Calculated properties

When a Ga atom (bonded to 3 F, and to Cu of the surface) of intact adsorbed GaF3 on pristine copper (111) substrate (coverage 1.14 × 10¹⁴ cm⁻²) is calculated with r²SCAN+rVV10, the distance from Ga to its nearest bonded F neighbour is 1.74 Å, the largest bond length d(Ga–F) is 1.87 Å, the Ga–Cu bond length to the surface is 2.35 Å and the z coordinate relative to the highest non-hydrogen atom of the slab without adsorbate is 2.1 Å.